| compound | space group | theory | result |
|---|---|---|---|
| Sc2RhCuIn4 intermetallic | Amm2, orthorhombic | r²SCAN | nearest neighbours (Cu–In) 2.65 Å; nearest neighbours (Rh–In) 2.69 Å; nearest neighbours (Sc–Rh) 2.86 Å; nearest neighbours (Sc–Cu) 2.88 Å |
| Ce4SiBr6 | Pbam, orthorhombic | r²SCAN+U | nearest neighbours (Ce–Si) 2.88 Å; nearest neighbours (Ce–Br) 3.03 Å |
| magnesium scandium sulfide (MgSc5S6) | C2/m, monoclinic | r²SCAN | nearest neighbours (Mg–S) 2.55 Å; nearest neighbours (Sc–S) 2.59 Å |
| Pt2FeAl intermetallic | P4/mmm, tetragonal | r²SCAN | nearest neighbours (Pt–Al) 2.62 Å; nearest neighbours (Pt–Fe) 2.73 Å |
| Mn2Cr13S20 | P-1 | r²SCAN | nearest neighbours (Cr–S) 2.36 Å; nearest neighbours (Mn–S) 2.47 Å |
| cubic perovskite barium ruthenium trioxide | Pm-3m, cubic | r²SCAN | nearest neighbours (Ru–O) 2.01 Å; nearest neighbours (Ba–O) 2.84 Å |
| CsSiTe3 | Cc, monoclinic | r²SCAN+rVV10 | nearest neighbours (Si–Te) 2.44 Å; nearest neighbours (Cs–Te) 3.84 Å |
| YScAuIn | F-43m | r²SCAN | nearest neighbours (Sc–Au) 3.10 Å; nearest neighbours (Y–Au) 3.10 Å; nearest neighbours (Y–In) 3.10 Å |
| La3CSe2 | C2/c, monoclinic | r²SCAN+rVV10 | nearest neighbours (La–C) 2.54 Å; nearest neighbours (La–Se) 3.02 Å |
| Ba2Ni3Fe8Sb2O22 | C2/m, monoclinic | r²SCAN+U | nearest neighbours (Fe–O) 1.89 Å; nearest neighbours (Ni–O) 1.90 Å; nearest neighbours (Sb–O) 1.96 Å; nearest neighbours (Ba–O) 2.85 Å |
| cesium silver neptunium sulfide (Cs2AgNp3S8) | P1, triclinic | r²SCAN+rVV10 | nearest neighbours (Ag–S) 2.59 Å; nearest neighbours (Np–S) 2.59 Å; nearest neighbours (Cs–S) 3.41 Å |
| ordered Hf3In0.5Al0.5 | P4/mmm, tetragonal | r²SCAN | nearest neighbours (Hf–Al) 3.05 Å; nearest neighbours (Hf–Hf) 3.05 Å; nearest neighbours (Hf–In) 3.09 Å |
| BaMgSnAs2 | Cmc21 | r²SCAN+rVV10 | nearest neighbours (Mg–As) 2.63 Å; nearest neighbours (Sn–As) 2.74 Å; nearest neighbours (Ba–As) 3.27 Å |
| C7H4BrNO3 | P21/c, monoclinic | r²SCAN+rVV10 | nearest neighbours (C–H) 1.08 Å; nearest neighbours (C–O) 1.22 Å; nearest neighbours (O–N) 1.22 Å; nearest neighbours (C–C) 1.38 Å; nearest neighbours (C–Br) 1.89 Å |
| Ti6IrSn intermetallic | Amm2, orthorhombic | r²SCAN | nearest neighbours (Ti–Ir) 2.63 Å; nearest neighbours (Ti–Ti) 2.71 Å; nearest neighbours (Ti–Sn) 2.80 Å |
| AcCuAsH | P3m1, trigonal | r²SCAN | nearest neighbours (Cu–H) 1.71 Å; nearest neighbours (Ac–H) 2.50 Å; nearest neighbours (Cu–As) 2.50 Å |
| Zr4GeN2S | P-6m2, hexagonal | r²SCAN | nearest neighbours (Zr–N) 2.28 Å; nearest neighbours (Zr–S) 2.66 Å; nearest neighbours (Zr–Ge) 2.84 Å |
| La4Pd12Zn intermetallic | Im-3m, cubic | r²SCAN | nearest neighbours (Pd–Zn) 2.48 Å; nearest neighbours (Pd–Pd) 2.81 Å; nearest neighbours (La–Pd) 3.04 Å |
| Mg5Pd6Zn intermetallic | Immm, orthorhombic | r²SCAN | nearest neighbours (Pd–Zn) 2.66 Å; nearest neighbours (Mg–Pd) 2.70 Å |
| AgGaAl14 | Amm2 | r²SCAN | nearest neighbours (Al–Al) 2.81 Å; nearest neighbours (Ag–Al) 2.82 Å; nearest neighbours (Ga–Al) 2.83 Å |
| Ba2Ag12Al5 | R-3m | r²SCAN | nearest neighbours (Al–Al) 2.66 Å; nearest neighbours (Ag–Al) 2.70 Å; nearest neighbours (Ba–Ag) 3.45 Å |
| V3CrGa2N2 | P3m1 | r²SCAN | nearest neighbours (V–N) 2.00 Å; nearest neighbours (Cr–N) 2.01 Å; nearest neighbours (V–Ga) 2.68 Å |
| rubidium rhodium sulfide (Rb2RhS2) | Immm, orthorhombic | r²SCAN+rVV10 | nearest neighbours (Rh–S) 2.35 Å; nearest neighbours (Rb–S) 3.35 Å |
| CeGdCu2O2Te2 | P4mm | r²SCAN | nearest neighbours (Gd–O) 2.31 Å; nearest neighbours (Ce–O) 2.37 Å; nearest neighbours (Cu–Te) 2.64 Å |